Simulation summary

F6 In3 Sc1 [#69] by r2SCAN meta-GGA -> mean Bader basin volume V_Bader of Sc 8.1 Å3, mean Bader basin volume V_Bader of In 29.0 Å3, mean Bader basin volume V_Bader of F 15.8 Å3
Al3 Cu2 Hf3 Pd1 [#189] by r2SCAN meta-GGA -> DOS at EF 0.36 per eV per atom